Simulation summary

[DFT (r2SCAN)] MnPd2Au3 (space group Fddd): average Mn Bader charge = 1.04 e, average Pd Bader charge = -0.17 e, average Au Bader charge = -0.23 e